First-principles data

amorphous In-Ga-O with In:Ga = 1:1, O atom (bonded to 2 In and 2 Ga; 3.37 Å from the defect) at an O vacancy holding one H (charge +1; as H on metal; the missing O was bonded to 3 In and 1 Ga; nearest metals Ga at 1.9 Å, In at 2.2 Å, In at 2.5 Å, In at 2.8 Å and In at 3.2 Å); HSE06 on r²SCAN geometries (remark: such values missed their lab check; a learned potential made the glass); ¹⁷O quadrupolar coupling constant C_Q: 2.25 MHz
Sc-substituted wurtzite GaN (41.7% cation-site substitution), zero stress, one Ga$_{28}$Sc$_{20}$N$_{48}$ special quasirandom structure (SQS); r²SCAN+rVV10 (remark: not checked against measurements); κ$_⊥$ (static, perpendicular to c, fixed strain): 10.86; ε$_∥$(0) for E ∥ c at fixed strain: 13.78
an extra Ga atom in amorphous silicon oxycarbide with 9% C and no H, charge +3, mean over cells' lowest sites; r2SCAN (remark: this method missed its lab check; the glass is a bond-switching model); NN distance around Ga: 1.92 angstrom
AlRu (Pm$\bar{3}$m), W substitutional on Ru; RPBE + defect scattering theory (remark: not checked against measurements); residual resistivity increase per at.% of defects, dilute limit: 6.68 μΩ cm per at.%
TaH$_2$Cl → TaH$_2$ + Cl (gas phase); ωB97M-V//ωB97X-D3(BJ) (remark: not checked against measurements; a ground state's spin is unsure); dissociation energy at 0 K: 5.27 eV
H-terminated Si(001)-(2×1), reaction GeH2(g) + H* → GeH3* (insertion in a surface bond) at a surface Ge atom next to Ge, surface cell area 2.36 nm²; HSE06-D3(BJ)//r²SCAN+rVV10 (remark: not checked against measurements); ΔE‡ (from the adsorbed state): 0.19 eV; relative energy of the transition state (zero = separated reactants): -0.95 eV; reverse barrier height with respect to an intermediate: 1.49 eV; energetic span δE, max(E$_j$ − E$_i$) with state j after state i: 0.19 eV
amorphous InGaZnO_x (In/Ga/Zn molar ratio 10/1/1), O atom (bonded to 4 In; 3.04 Å from the defect) at an O vacancy holding one H (charge -1; as H on metal; the missing O was bonded to 3 In; nearest metals In at 2.1 Å, In at 2.1 Å, In at 3.1 Å, In at 3.6 Å and Ga at 3.7 Å); HSE06 on r²SCAN geometries (remark: such values missed their lab check; a learned potential made the glass; it may ionize in a larger cell; metals trap two of the electrons, and in HSE06 such forms are almost never as stable as charge +1; includes a lasting rearrangement of the glass); ¹⁷O quadrupolar coupling constant C_Q: 1.69 MHz
In$_2$O$_3$ (amorphous), In atom (bonded to 6 O; 3.43 Å from the defect) at interstitial H (charge -1; as H on metal; nearest metals In at 2.0 Å, In at 2.0 Å, In at 2.6 Å, In at 2.8 Å and In at 3.4 Å); HSE06 on r²SCAN geometries (remark: such values missed their lab check, which had only other elements; a learned potential made the glass; usually not the lowest form at this charge); nuclear quadrupole interaction constant C_Q(¹¹⁵In): -204 MHz
organosilica glass (SiCOH) with Si:CH3 = 3:2 (model composition Si$_{27}$C$_{18}$O$_{45}$H$_{54}$), reaction Si-O + HF → Si-F + H-O of one molecule with one Si-O bond, in the transition state, for a 1.63 Å bond chosen as representative, where the Si under attack is bound to 3 O and 1 C and the departing O to 2 Si at 145° to the bond; r²SCAN+rVV10 (remark: the glass is a bond-switching model); imaginary frequency ν‡ with the rest of the glass network frozen: 161 1/cm; Si–O distance (attacked atom to leaving atom): 1.83 angstrom; internuclear distance r between the attacked silicon and the fluorine of the attacking molecule: 1.97 angstrom; F(molecule)–H(transferred) distance: 1.36 angstrom; distance between the leaving O and the transferred H: 1.06 angstrom
gas-phase EI fragmentation MgHCl + e⁻ → [MgCl]⁺ + H + 2e⁻; r²SCAN-D4//ωB97X-D3(BJ) (remark: not checked against measurements); thermochemical onset at 0 K: 10.60 eV
decomposition of chemisorbed or physisorbed HCN to surface-bound CH and N on Co/Si-terminated CoSi(100); optB88-vdW//rev-vdW-DF2 (remark: not checked against measurements); ΔE$_{rxn}$ (species adsorbed separately): 0.06 eV
gas-phase dissociative ionization e⁻ + SiMe2(NEtMe) → SiMe(NEtMe) + CH3⁺ + 2 e⁻; CCSD(T)//ωB97X-D3(BJ) (remark: not checked against measurements); thermochemical onset at 0 K: 11.79 eV
fluorine-doped silicate glass (SiOF) with 7 at% F (Si$_{36}$F$_8$O$_{68}$ supercell), reaction Si-F + NH3 → Si-NH2 + HF of one molecule with one Si-F bond, lowest of all such bonds tested; rev-vdW-DF2 on r²SCAN+rVV10 geometries (remark: barely checked against measurements; the glass is a bond-switching model; probably about 0.2 eV too low, to judge by coupled cluster on molecules); barrier height ΔE‡ relative to the infinitely separated molecule and glass: 0.40 eV
Si + Si system (two neutral atoms in free space), zero of energy at infinitely separated atoms, lowest electronic state obtained; scalar-relativistic r²SCAN (remark: not checked against measurements); interaction potential at an internuclear distance of 1.5 Å: 4.537 eV; interaction potential at an internuclear distance of 1.6 Å: 1.625 eV; interaction potential at an internuclear distance of 1.8 Å: -1.661 eV; interaction potential at an internuclear distance of 2 Å: -3.093 eV
Cu (Fm-3m), step along [001] on the (110) surface, unreconstructed, one layer high, from the vicinal (430) surface with terraces 8.8 Å wide, mean over the Cu atoms with 11 neighbours within 3.03 Å; PBEsol; displacement Δz from the ideal bulk site along the outward normal of the vicinal surface: 0.04 angstrom; mean signed deviation of bond lengths from their bulk values: -0.3 %; centroid of the occupied d-projected DOS with respect to E$_F$: -2.82 eV
O vacancy with added H near the amorphous Al$_2$O$_3$/amorphous InGa$_3$Zn$_2$O$_8$ interface, depth in a-Al$_2$O$_3$ = 1.2 Å, relative to interface 1; r2SCAN (remark: one site in one model; one charge is only metastable; the passivant doesn't stay bonded at the defect; includes a wider rearrangement of the stack; its depth differs with its charge; the same calculation in HSE06 missed its lab check); Fermi level above the amorphous InGa$_3$Zn$_2$O$_8$ VBM at which charge states +3 and +1 have equal formation energy: 1.84 eV
brookite (TiO$_2$)_16 cell with 1 O missing and 2 Y occupying Ti positions, most favorable arrangement found, no external stress; HSE06 on r²SCAN+rVV10 geometries (remark: the same calculation in r2SCAN+rVV10 missed its lab check; the rutile cell is partly reconstructed; the rutile cell can't hold a distortion that may lower it; the brookite cell is partly reconstructed; these methods wrongly put other TiO2 phases below rutile; the brookite cell's phonons weren't tested); ΔE vs. rutile: -63.1 meV per formula unit
reaction Ti(CH3C(CH2)CH3)(N(CH3)2)2Cl* → Ti(N(CH3)2)2Cl* + CH3C(CH2)CH3* on Al-terminated Al3Ti(110); RPBE//rev-vdW-DF2; activation energy (E$_a$) relative to the adsorbed reactant state: 0.28 eV
amorphous InGaZnO4, O atom (neighbours Zn at 2.07 Å (which has 4 O), In at 2.10 Å (5 O), In at 2.18 Å (5 O), In at 2.32 Å (4 O); 2.56 Å from the defect) at an O vacancy (charge +1; the missing O was bonded to 2 In, 1 Ga and 1 Zn; nearest metals Zn at 2.2 Å, In at 2.3 Å, In at 2.3 Å, Ga at 2.5 Å and Zn at 3.3 Å); LAK on r²SCAN geometries (remark: not checked against measurements; a learned potential made the glass; the structure isn't a minimum in HSE06; it may ionize in a larger cell; this form is never the stable one in HSE06); Fermi contact coupling A$_{iso}$ of ¹⁷O: -94.0 MHz; ¹⁷O hyperfine principal value (smallest in magnitude): -83.0 MHz; principal value of A(¹⁷O) with the second-largest magnitude: -84.0 MHz; principal value of A(¹⁷O) with the largest magnitude: -114 MHz
the gas-phase dissociative ionization e⁻ + iPr → CH3CH⁺ (rearranged) + CH3 + 2 e⁻, parent molecule: isopropyl radical; PBE0-D3(BJ)//ωB97X-D3(BJ) (remark: not checked against measurements); thermochemical onset at 0 K: 11.56 eV
Au$_2$Nb$_3$ (I4/mmm), crystal structure from r2SCAN; r2SCAN; a-axis ρ₀λ figure of merit in the constant-mean-free-path approximation: 10.7 ×10⁻¹⁶ Ω m²; ρ₀λ product along c (constant mean free path approximation): 16.9 ×10⁻¹⁶ Ω m²; resistivity × mean free path (constant MFP, based on direction-averaged conductivity): 12.2 ×10⁻¹⁶ Ω m²
Si$_{32}$P$_4$O$_{74}$ supercell representing PSG with Si/P = 8, one HF molecule; PBE0-D3(BJ) on r²SCAN+rVV10 geometries (remark: not checked against measurements; the glass is a bond-switching model); solution energy E$_{sol}$ at the lowest-energy site (gas-phase reference, negative = bound, median over 5 simulation cells): -0.66 eV
ordered Hf$_{0.5}$Zr$_{0.5}$O$_2$ (Pc), Cu substitutional on Hf, polar orthorhombic phase, Hf and Zr in alternate (001) planes, charge +1, spin 2, about C1 symmetry, nucleus: Hf with 7 O at 2.09 to 2.21 Å, 3.82 Å from the atom with the most spin; DD-PBE0 on HSE06 geometries (remark: this charge is never the stable one; a lower, rearranged state exists); spin density integrated over the atom's Voronoi cell: -0.013 electrons
RhSi (Pnma), Cl substitutional on Si; RPBE + defect scattering theory (remark: not checked against measurements; only the initial slope, as a whole at.% may add far less); orientationally averaged specific residual resistivity (dilute limit): 267 μΩ cm per at.%
CH$_2$CC* → CHCC* + H* step on an IrSi(011) slab; non-spin-polarized r²SCAN+rVV10//rev-vdW-DF2 (remark: the same calculation in rev-vdW-DF2 missed its lab check; these minima needn't be the lowest); activation barrier of the forward step, referenced to the local minimum just before the saddle point: 1.192 eV; reverse E$_a$ from the product-side minimum next to the TS: 1.201 eV
AlNi (Pm$\bar{3}$m), one O atom captured by the Ni monovacancy, O with 4 Al and 1 Ni neighbors, incl. vacancy formation, μ_O from H$_2$O with H$_2$ released, μ_Ni from pure Ni; RPBE on rescaled r²SCAN geometries (remark: not checked against measurements); solution energy without ZPE correction: 1.86 eV; impurity solution energy after r2SCAN zero-point correction: 1.64 eV
m-phase ZrO$_2$ with P21/c symmetry, on a (011) polar-phase template at -3% epitaxial strain, each phase in its own minimum-energy orientation; r²SCAN+rVV10; Bader charge of Zr (average): 2.69 e; Bader charge of O (average): -1.34 e
substitutional F at the Pt site 4.0 Å below the Si-terminated PtSi(011) surface, F relaxes to an off-site position, axes chosen so that b < a < c; rev-vdW-DF2 (remark: this method missed its lab check on pure metals); E$_{sub}$ (F from HF(g) − ½H$_2$(g), Pt to Pt(s)): 2.11 eV
single-layer GaSe capped with an antiparallel PtSe$_2$ monolayer in the AbbA CbA arrangement, stacking sequence read from the bottom up, capital letters denote anions, lattice-matched by strain; HSE06 on r²SCAN+rVV10 geometries (remark: not checked against measurements); VBM relative to the vacuum level above (at 0.21 of the way from Γ to K): -5.935 eV; layer 1 character of the valence-band maximum (bottom layer = 1): 43 %; layer 2 character of the valence-band maximum (bottom layer = 1): 57 %; CB minimum w.r.t. the vacuum above the top surface (k at 0.48 of Γ→M): -4.185 eV; layer-resolved CBM weight (layer 1, numbered bottom to top): 4 %; layer-resolved CBM weight (layer 2, numbered bottom to top): 96 %
BNbNi (Cmcm), r2SCAN-relaxed structure, c < a < b; LAK; a-axis ρ₀λ figure of merit in the constant-mean-free-path approximation: 12.0 ×10⁻¹⁶ Ω m²; (ρ₀λ)_b, constant mean free path: 33.4 ×10⁻¹⁶ Ω m²; ρ₀λ product along c (constant mean free path approximation): 14.5 ×10⁻¹⁶ Ω m²; resistivity × mean free path (constant MFP, based on direction-averaged conductivity): 16.5 ×10⁻¹⁶ Ω m²
pair of neutral Rb and Os atoms in vacuum, zero of energy at infinitely separated atoms, lowest electronic state obtained; scalar-relativistic CCSD(T) (remark: not checked against measurements; lacks spin-orbit coupling, which matters here); interaction potential at an internuclear distance of 1.8 Å: 6.129 eV; interaction potential at an internuclear distance of 2.2 Å: 0.727 eV; interaction potential at an internuclear distance of 2.4 Å: -0.261 eV; interaction potential at an internuclear distance of 2.6 Å: -0.823 eV
aqueous [Cu(HS)(H$_2$O)] complex, linear, singlet; ligand, in any protonation state: sulfide; B3LYP-D4/C-PCM with 12 explicit outer waters; mean bond length from Cu to HS: 2.170 Å; mean Cu–O(aqua) distance: 1.940 angstrom; number of solute–outer water hydrogen bonds with the solute as donor: 2; number of solute–outer water hydrogen bonds with the solute as acceptor: 4